First-principles data

ZrTiN2 [R-3m, rhombohedral] by PET-OMat-S (machine-learned potential) => energy of formation -1.75 eV per atom
As2Se3 [C2/m, monoclinic], sheet, layer number N = 1 by PBE+D3(BJ) => cleavage energy 0.49 J/m²
Cs2SnBrCl2I3 [Cm, monoclinic] by GGA-PBE => highest zone-centre vibration of the computed cell 255.5 cm⁻¹, energy of mixing from Cs2SnCl3I3 and Cs2SnBr3I3 in the Fmm2 structure 0.024 meV/atom
PbSe [Cmcm, orthorhombic], sheet, N = 2 layers by LDA => electron affinity 3.70 eV [measured: PbSe (Fm-3m): electron affinity 4.2 eV]
MgHgIn4S8 [F-43m, cubic] by r²SCAN => lattice constant a 10.87 Å
brucite MgH2O2 by PBEsol+D3 => hole mass (harmonic mean over directions) 1.196 m_e
WReB [Fmmm, orthorhombic], (110) surface, t_film = 6.1 Å by GGA-PBE => work function 4.41 eV
Mg2Cd2SeTe3 [Pmmm, orthorhombic], neutral point defect Cd_Mg, supercell of 32 atoms by r²SCAN => density of states within about 0.4 eV of the Fermi level 0.124 states/eV per atom
Ga3Al2P2As3 [Imm2, orthorhombic], (100) surface, t_film = 4.0 Å by GGA-PBE => calculated smallest direct gap 1.885 eV
Ga3Al3As2PSb3 [P31m, trigonal], (10-10) surface, t_film = 6.3 Å by PBE+D3 => electron affinity 4.55 eV
Hf4ZrSe10 [C2/m], sheet, 2 layers by rev-vdW-DF2 => electron affinity 5.27 eV
NaGa4, (100) film, about 8 Å thick, with In for the outermost Ga by GGA-PBEsol => work function 3.92 eV
Sc6In2CN [Fm-3m, cubic], point defect Pb_In, site fraction 1/8 by r²SCAN => substitution energy 0.07 eV
ZrTiSi2 [P21/m, monoclinic] by PET-MAD-S 1.6 (machine-learned potential) (remark: without LO-TO splitting) => top optical phonon 420 cm⁻¹
InGaNAs [R3m, rhombohedral], (11-20) surface, t_film = 5.7 Å by GGA-PBE => surface energy 0.65 J/m²
La2Hf2O7 pyrochlore by r²SCAN => energy of formation -3.95 eV per atom
Sc2InN3 [C2/m, monoclinic], neutral point defect V_Sc (site 2 of 3), 24-atom host supercell, chemical potentials taken from the elemental phases by MACE-MPA-0 (machine-learned potential) => defect formation energy 6.87 eV
MgSnAs2 [R3m, rhombohedral], (11-20) surface, t_film = 8.6 Å by r²SCAN => ionization potential 5.36 eV
K3RbPd6Te8 [C2, monoclinic] by WC => hole mass (harmonic mean over directions) 0.720 m_e
Ga2AlP2As [Cm, monoclinic] by GGA-PBE => hole mass (harmonic mean over directions) 0.224 m_e
BiSbSe3 [R3m], sheet, 3 layers by PBE+D3(BJ) (remark: doubtful) => ionization potential 5.24 eV
Ga2AlAsSb2 [P3m1, trigonal], point defect Si_Al, site fraction 1/4 by vdW-DF => calculated gap between filled and empty levels 0.000 eV
Ga2Sc5InN8 [P1] by GGA-PBE => volume 13.5 Å³ per atom
hcp Ag [P63/mmc, hexagonal], (11-20) surface, t_film = 4.3 Å by GGA-PBE (remark: doubtful: it includes the strain energy of another functional's geometry) => surface energy 0.87 J/m² [measured: Ag (Fm-3m): mean surface energy 1.14 J/m²]